First-principles data

When VTi4TaC3 (P3m1) is calculated with PET-OMat-S (machine-learned potential), the Hill-averaged shear modulus G_H is 50.48 GPa, the Young's modulus E in the Hill approximation is 136.9 GPa, the C11 is 349.6 GPa, the C12 is 86.18 GPa, the C13 is 66.23 GPa and the C33 is 299.0 GPa.

We ran PET-OMAD-S (machine-learned potential) on Mg2ScPb (P4/mmm) and found that its Hill-averaged shear modulus G_H is 31.72 GPa, its Young's modulus E in the Hill approximation is 76.97 GPa, its C11 is 83.63 GPa, its C12 is 42.59 GPa, its C13 is 19.97 GPa and its C33 is 75.09 GPa.

When Ge2Sn3 (Imma) is calculated with PET-OMAD-S (machine-learned potential), the Hill-averaged shear modulus G_H is 21.92 GPa, the Young's modulus E in the Hill approximation is 56.91 GPa, the Voigt-Reuss-Hill Poisson ratio ν_VRH is 0.298, the theoretical Vickers hardness (H_v, empirical model) is 3.310 GPa, the v_L (polycrystal) is 3.691 km/s and the speed of sound (shear waves, polycrystal) is 1.980 km/s.

When Hg6CdTe7 (R3m) is calculated with PBEsol, the Hill-averaged shear modulus G_H is 14.02 GPa, the Young's modulus E in the Hill approximation is 37.83 GPa, the C11 is 65.25 GPa, the C12 is 32.75 GPa, the C13 is 28.05 GPa and the C33 is 69.03 GPa.

When CsVBr6 (C2/m) is calculated with PET-OMat-S (machine-learned potential), the Hill-averaged shear modulus G_H is 3.51 GPa, the Young's modulus E in the Hill approximation is 8.67 GPa, the Voigt-Reuss-Hill Poisson ratio ν_VRH is 0.235, the v_L (polycrystal) is 1.689 km/s, the speed of sound (shear waves, polycrystal) is 0.994 km/s and the θ_D from the mean sound velocity is 96.92 K.

When FeRbF6 (R-3m) is calculated with PBEsol, the Hill-averaged shear modulus G_H is 6.36 GPa, the Young's modulus E in the Hill approximation is 16.69 GPa, the C11 is 25.58 GPa, the C12 is 11.01 GPa, the C13 is 6.88 GPa and the C33 is 33.23 GPa.

We ran PET-OMat-S (machine-learned potential) on Au2Ni2La3 (C2/m) and found that its Hill-averaged shear modulus G_H is 16.22 GPa, its Young's modulus E in the Hill approximation is 44.98 GPa, its Voigt-Reuss-Hill Poisson ratio ν_VRH is 0.386, its v_L (polycrystal) is 3.099 km/s, its speed of sound (shear waves, polycrystal) is 1.334 km/s and its θ_D from the mean sound velocity is 155.3 K.

When CuAu-ordered GaAlN2 is calculated with r2SCAN, the Hill-averaged shear modulus G_H is 117.3 GPa, the Young's modulus E in the Hill approximation is 294.7 GPa, the max. Γ phonon freq. (computed cell) is 721.3 cm-1, the mixing enthalpy with respect to F-43m GaN and F-43m AlN is 0.868 meV/atom, the Voigt-Reuss-Hill Poisson ratio ν_VRH is 0.257 and the v_L (polycrystal) is 8.688 km/s.

We ran PBEsol on CuIn3As2Se2 (P-4m2) and found that its Hill-averaged shear modulus G_H is 23.63 GPa, its Young's modulus E in the Hill approximation is 62.50 GPa, its C11 is 98.69 GPa, its C12 is 30.91 GPa, its C13 is 48.29 GPa and its C33 is 75.49 GPa.

We ran SevenNet-l3i5 (machine-learned potential) on Zn4Cd3Te7 (R3m) and found that its Hill-averaged shear modulus G_H is 15.52 GPa, its Young's modulus E in the Hill approximation is 41.05 GPa, its C11 is 62.95 GPa, its C12 is 27.73 GPa, its C13 is 23.53 GPa and its C33 is 71.97 GPa.

We ran PET-OMat-S (machine-learned potential) on Zn4BeS3Te2 (R3m) and found that its Hill-averaged shear modulus G_H is 26.12 GPa, its Young's modulus E in the Hill approximation is 67.91 GPa, its C11 is 89.27 GPa, its C12 is 40.76 GPa, its C13 is 32.57 GPa and its C33 is 120.8 GPa.

When InB4NP4 (R3m) is calculated with PET-MAD-S 1.6 (machine-learned potential), the Hill-averaged shear modulus G_H is 104.8 GPa, the Young's modulus E in the Hill approximation is 256.3 GPa, the C11 is 325.9 GPa, the C12 is 66.05 GPa, the C13 is 56.67 GPa and the C33 is 376.3 GPa.

When AlSc2YN4 (R-3m) is calculated with PET-OMat-S (machine-learned potential), the Hill-averaged shear modulus G_H is 118.5 GPa, the Young's modulus E in the Hill approximation is 294.3 GPa, the C11 is 360.1 GPa, the C12 is 125.2 GPa, the C13 is 82.05 GPa and the C33 is 412.3 GPa.

When Pd3Cu3V2 (C222) is calculated with MACE-MPA-0 (machine-learned potential) (remark: not the ground state), the Hill-averaged shear modulus G_H is 68.69 GPa, the Young's modulus E in the Hill approximation is 179.1 GPa, the max. Γ phonon freq. (computed cell) is 216.3 cm-1, the Voigt-Reuss-Hill Poisson ratio ν_VRH is 0.304, the v_L (polycrystal) is 5.135 km/s and the speed of sound (shear waves, polycrystal) is 2.725 km/s.

We ran PET-OMat-S (machine-learned potential) on Ni8Pt2FeMn (C2/m) and found that its Hill-averaged shear modulus G_H is 90.88 GPa, its Young's modulus E in the Hill approximation is 224.0 GPa, its max. Γ phonon freq. (computed cell) is 273.7 cm-1, its mixing enthalpy with respect to Cmmm MnPtNi4 and Cmmm FePtNi4 is 0.199 meV/atom, its Voigt-Reuss-Hill Poisson ratio ν_VRH is 0.232 and its v_L (polycrystal) is 4.812 km/s.

When Fe3Mn2 (C2/m) is calculated with MACE-MPA-0 (machine-learned potential), the Hill-averaged shear modulus G_H is 78.31 GPa, the Young's modulus E in the Hill approximation is 187.3 GPa, the Voigt-Reuss-Hill Poisson ratio ν_VRH is 0.196, the v_L (polycrystal) is 4.981 km/s, the speed of sound (shear waves, polycrystal) is 3.062 km/s and the θ_D from the mean sound velocity is 451.9 K.